First-principles data

formula & space group & method & calculated band gap [eV] \\
\hline
Rh5Pd & P4/mmm & HSE12s & 0.00 \\
Pd3 Ti4 V1 & P4/mmm & HSE12 & 0.00 \\